Computed values

According to LDA, AgBaOH in P4/nmm (remark: doubtful: it includes the strain energy of another functional's geometry) has an E_form of -1.3 eV/atom.
At the SevenNet-0 (machine-learned potential) level, YV2Ge2 in I4/mmm shows a lowest zone-center optical phonon frequency (negative if imaginary) of 71.84 cm^-1.
At the r²SCAN level, Hf2TiPt9 in P-3m1 (-1.5% (0001) biaxial strain) (remark: without LO-TO splitting) shows a maximum zone-center phonon frequency (no LO-TO splitting) of 200 cm^-1.
At the PBEsol level, BaAg2Cl8 in I422 shows an electron band mass of 0.86 m_e.
At the r²SCAN level, ordered Sn0.8Ge0.1Si0.1 in I-4 shows a N(E) within ~0.4 eV of E_F of 0.038 states/eV per atom, an ω_max(Γ) of the simulation cell of 323.7 cm^-1 and an excess enthalpy over a mechanical mixture of I-4 Ge9Si and I-4 Sn9Si of 10.22 meV/atom.
At the PBEsol level, Zr3GeO8 in P-43m shows a polycrystalline shear modulus in the Voigt-Reuss-Hill approximation of 96.50 GPa, a Young's modulus (Voigt–Reuss–Hill average) of 254.4 GPa, a c11 of 393.9 GPa, a c12 of 152.9 GPa and a c44 of 83.13 GPa.
At the HSE06 level, In2Al4P3As3 in P3m1 (-1% (0001) biaxial strain) shows a lowest zone-center optical phonon frequency (negative if imaginary) of 37.76 cm^-1.
At the PBEsol level, Al2In2N2PAs in Pmm2 ((100) plane strained biaxially by +2%, remaining dimensions unchanged) shows a N(E) within ~0.2 eV of E_F of 0.231 states/eV per atom, a strain energy per atom of 9.238 meV/atom and a mean in-plane normal stress in the tension-positive convention of 4.005 GPa.
According to PBEsol, LiMn2IO6 in R3 has a total magnetic moment per atom of 0.2 μB/atom.
According to HSE06+D3, Mg4Cl3FAt4 in I-42m has a lowest zone-center optical phonon frequency (negative if imaginary) of -112.4 cm^-1.
According to PBEsol, IrO2 in P42/mnm (+1.5% uniaxial strain along [001]) has a N(E) within ~0.2 eV of E_F of 0.470 states/eV per atom, a direction-averaged ω_p of 3.924 eV, an in-plane Drude plasma frequency of 4.206 eV, an unscreened plasma frequency along c of 3.291 eV, a ρ_0λ averaged over transport directions of 11.91 10⁻¹⁶ Ω m² and a bulk resistivity × MFP, basal plane of 10.79 10⁻¹⁶ Ω m².
At the r²SCAN level, Cd2ZnSTe2 in Cm shows a unit cell dimension a of 14.39 Å, a unit cell dimension b of 4.372 Å, a c of 6.179 Å, a density of 5.436 g/cm³, a nearest-neighbor distance averaged over all atoms of 2.520 Å and an angle β between the conventional lattice vectors a and c of 114.8 deg.